orthorhombic Ca2LiAuIn4 (No. 38), keeping the Sr2LiAuIn4 lattice; HLE17; electronic DOS in a window of about ±0.2 eV centered on the Fermi energy: 0.445 states/eV per atom
tetragonal CaAu4In2 (No. 139), (100)-plane biaxial strain: -3%, cell clamped out of plane; TASK; electronic DOS in a window of about ±0.2 eV centered on the Fermi energy: 0.241 states/eV per atom
InGeP (P63mc), -4.5% biaxial strain in the (11-20) plane; DFT-LDA; electronic DOS in a window of about ±0.2 eV centered on the Fermi energy: 0.330 states/eV per atom
rhombohedral Zr2VCr2N5 (No. 160); r2SCAN meta-GGA; electronic DOS in a window of about ±0.2 eV centered on the Fermi energy: 0.367 states/eV per atom; electron spin polarization in an energy window around EF: 22.51 %; largest atomic spin magnetic moment: 2.636 μB
Sc5SeS4 (R-3m); r2SCAN meta-GGA; electronic DOS in a window of about ±0.2 eV centered on the Fermi energy: 0.562 states/eV per atom; G_Hill: 57.48 GPa; E_Hill: 145.2 GPa; C11: 175.1 GPa; C12: 53.20 GPa; C13: 77.24 GPa
trigonal Ta3MoN2 (No. 156); DFT (PBEsol); electronic DOS in a window of about ±0.2 eV centered on the Fermi energy: 0.500 states/eV per atom; G_Hill: 115.5 GPa; E_Hill: 305.3 GPa; C11: 440.0 GPa; C12: 140.3 GPa; C13: 242.5 GPa
α-MoB, uniaxially strained by +3% along [001], zero transverse strain; vdW-DF2; electronic DOS in a window of about ±0.2 eV centered on the Fermi energy: 0.407 states/eV per atom; E_strained − E_unstrained: 12.59 meV per atom; σ (uniaxial, tension positive): 11.86 GPa
Sr2Pd2Ag (P4/mbm); DFT (PBEsol) (remark: doubtful); electronic DOS in a window of about ±0.2 eV centered on the Fermi energy: 0.504 states/eV per atom
D0a TaNi3, ε_biax = -1.5% in the (001) plane; DFT (PBEsol); electronic DOS in a window of about ±0.2 eV centered on the Fermi energy: 0.595 states/eV per atom; E_strained − E_unstrained: 7.023 meV per atom; average in-plane normal stress (+ tensile, − compressive): -6.333 GPa
tetragonal Ti2Ag2CoCuAl2 (No. 115), keeping the Ti2Rh2CoCuAl2 lattice; DFT (PBEsol); electronic DOS in a window of about ±0.2 eV centered on the Fermi energy: 0.563 states/eV per atom
IrPtNi2Al4 (I4mm), +3% uniaxial strain along [110], other dimensions held; HSE06 hybrid DFT; electronic DOS in a window of about ±0.2 eV centered on the Fermi energy: 0.290 states/eV per atom
NbIrGa5 (P4/mmm), at 15 GPa; HSE12s; electronic DOS in a window of about ±0.2 eV centered on the Fermi energy: 0.308 states/eV per atom
orthorhombic Hf2ZrVN4 (No. 47), keeping the Hf2ZrTiN4 lattice; DFT (PBEsol); electronic DOS in a window of about ±0.2 eV centered on the Fermi energy: 0.439 states/eV per atom; electron spin polarization in an energy window around EF: 18.19 %; G_Hill: 154.3 GPa; E_Hill: 385.0 GPa; largest atomic spin magnetic moment: 1.095 μB; isotropic Poisson ratio (VRH): 0.247
A15 V3Au, ε_biax = +1.5% in the (111) plane; optB88-vdW; electronic DOS in a window of about ±0.2 eV centered on the Fermi energy: 1.776 states/eV per atom
monoclinic Mo7Ni3 (No. 12), keeping the Fe7Ni3 lattice; HSE06 hybrid DFT; electronic DOS in a window of about ±0.2 eV centered on the Fermi energy: 0.469 states/eV per atom
orthorhombic VCu5 (No. 65), keeping the VIr5 lattice; r2SCAN meta-GGA; electronic DOS in a window of about ±0.2 eV centered on the Fermi energy: 0.509 states/eV per atom; electron spin polarization in an energy window around EF: 8.59 %; largest atomic spin magnetic moment: 2.310 μB
tetragonal LuFeNS (No. 123); rSCAN (remark: not the ground state; doubtful: the run may have ended in a false, metastable or unconverged electronic or spin state); electronic DOS in a window of about ±0.2 eV centered on the Fermi energy: 0.689 states/eV per atom; ⟨vF⟩: 2.399 10⁵ m/s; electron spin polarization in an energy window around EF: -84.62 %
cubic Y3FeSn (No. 221); BLYP; electronic DOS in a window of about ±0.2 eV centered on the Fermi energy: 0.793 states/eV per atom
tetragonal Ti2Co4GeAl (No. 123); SCAN; electronic DOS in a window of about ±0.2 eV centered on the Fermi energy: 0.324 states/eV per atom; electron spin polarization in an energy window around EF: 95.35 %; largest atomic spin magnetic moment: 1.052 μB
tetragonal Co5Al4Pb (No. 123); DFT (PBEsol); electronic DOS in a window of about ±0.2 eV centered on the Fermi energy: 0.567 states/eV per atom; electron spin polarization in an energy window around EF: 6.32 %; largest atomic spin magnetic moment: 0.196 μB
Sn2Cd3Se2Te3 (Imm2), on the lattice of Sn2Ge3Se2Te3; DFT (PBEsol); electronic DOS in a window of about ±0.2 eV centered on the Fermi energy: 0.198 states/eV per atom
tetragonal HfTaGe (No. 129); LAK; electronic DOS in a window of about ±0.2 eV centered on the Fermi energy: 0.325 states/eV per atom
monoclinic IrGe (No. 12); HSE06 hybrid DFT; electronic DOS in a window of about ±0.2 eV centered on the Fermi energy: 0.258 states/eV per atom
tetragonal HfTiN (No. 129); HSE06 hybrid DFT; electronic DOS in a window of about ±0.2 eV centered on the Fermi energy: 0.341 states/eV per atom; G_Hill: 128.3 GPa; E_Hill: 318.7 GPa; C11: 367.8 GPa; C12: 138.6 GPa; C13: 134.6 GPa